DFT results

DFT-LDA predicts that cubic TaKO<sub>3</sub> (-2% biaxial strain in the (110) plane) (remark: doubtful) has a m<sub>h</sub>* (harmonic average over directions) of 1.387 mₑ. hybrid DFT (HSE06) gives monoclinic NbLaO<sub>4</sub> (remark: doubtful) a m<sub>h</sub>* (harmonic average over directions) of 1.720 mₑ. r2SCAN+D4 predicts that hexagonal In<sub>2</sub>SeS (P-6m2, No. 187) (+1% biaxial strain in the (0001) plane) has a m<sub>h</sub>* (harmonic average over directions) of 0.260 mₑ, a ΔE vs. the undeformed cell of 1.427 meV per atom and a ⟨σ<sub>∥</sub>⟩ (tension positive) of 0.869 GPa. DFT (r2SCAN) gives cubic TiZr<sub>3</sub>O<sub>8</sub> (P-43m, No. 215) (at 2.5 GPa) (remark: doubtful) a m<sub>h</sub>* (harmonic average over directions) of 2.360 mₑ.